Formula	Case	Theory	Remark	Result
Si–Br bond-breaking reaction between the F⁻ anion and SiH3-Br with water as solvent	3 extra explicit H2O, [etchant] = 1 M, associative pathway	ωB97M-V/C-PCM//B3LYP-D4	this method missed its lab check; rough, as its top isn't a saddle	Gibbs energy barrier at 25 °C (largest rise from the reactants or any minimum reached first) 33.8 kJ/mol; log10 of the Eyring rate per bond in s⁻¹ (25 °C, 1 mol/L of etchant) 6.9
Si–H bond-breaking reaction of the model silicon cluster SiH(SiH3)2-H with OH⁻ in water	1 M etchant, 2 more waters treated explicitly, associative channel, distinct from the lowest-lying path found	r2SCAN-D4/SMD//B3LYP-D4	this method missed its lab check	Gibbs energy barrier at 25 °C (largest rise from the reactants or any minimum reached first) 53.1 kJ/mol
aqueous-phase hydrolysis of the Si-O linkage by H3O⁺ in the Si(OH)F2-OSi(OH)3 cluster representing SiO2	1 M etchant, 3 more waters treated explicitly, associative channel, distinct from the lowest-lying path found	ωB97M-V/C-PCM//B3LYP-D4	this method missed its lab check; probably too high, as the hydronium must stay beside the bond	Gibbs energy barrier at 25 °C (largest rise from the reactants or any minimum reached first) 107.1 kJ/mol
aqueous-phase reaction of OH⁻ with Si(OSiH3)(OH)2-Cl (a cluster representing SiO2 with residual chlorine) that breaks the Si–Cl bond	3 more waters included explicitly, 1 mol dm⁻³ etchant, proceeds directly with no adduct	LC-ωPBE-D3(BJ)/SMD//B3LYP-D4	this method missed its lab check	Gibbs energy barrier at 25 °C (largest rise from the reactants or any minimum reached first) 49.9 kJ/mol; log10 of the Eyring rate per bond in s⁻¹ (25 °C, 1 mol/L of etchant) 4.0
the aqueous oxidation of the Si-Ge bond of Si(GeH3)(OH)2-GeH3 (a cluster model of SiGe) by H2O2 with NH3	3 further explicit waters, etchant at 1 mol/L, its parts already together, multistep oxidation	LC-ωPBE-D3(BJ)/SMD//B3LYP-D4	this method missed its lab check; ωB97M-V's barriers for Ge and SiGe are far above those from measured etch rates	Gibbs energy barrier at 25 °C (largest rise from the reactants or any minimum reached first) 62.5 kJ/mol; log10 of the Eyring rate per bond in s⁻¹ (25 °C, 1 mol/L of preassociated etchant) 1.9
Si-N bond breaking in silicon nitride (modeled by the cluster Si(OH)3-NHSiH3) by an aqueous F⁻/NH4⁺ etchant	explicit solvation by 3 extra waters, 1 molar etchant in preassociated form, associative channel	PBE0-D3(BJ)/SMD//B3LYP-D4	this method missed its lab check; ωB97M-V's Si-N barriers are far below those from measured etch rates	Gibbs energy barrier at 25 °C (largest rise from the reactants or any minimum reached first) 43.0 kJ/mol; log10 of the Eyring rate per bond in s⁻¹ (25 °C, 1 mol/L of preassociated etchant) 5.3
aqueous cleavage of the Si-Si bond of Si(AsH2)(SiH3)(OH)-SiH3 (a cluster model of silicon with arsenic) by HF	1 M etchant, 3 more waters treated explicitly, associative channel, distinct from the lowest-lying path found	ωB97M-V/C-PCM//B3LYP-D4	this method missed its lab check	Gibbs energy barrier at 25 °C (largest rise from the reactants or any minimum reached first) 110.1 kJ/mol
aqueous cleavage of the Si-As bond of SiH2(OH)-AsH2 (a cluster model of arsenic-doped silicon) by water	+3 explicit H2O, pure H2O, direct, no adduct	ωB97M-V/SMD//B3LYP-D4	this method missed its lab check	Gibbs energy barrier at 25 °C (largest rise from the reactants or any minimum reached first) 77.1 kJ/mol; log10 of the Eyring rate per bond in s⁻¹ (25 °C, in pure water) -0.7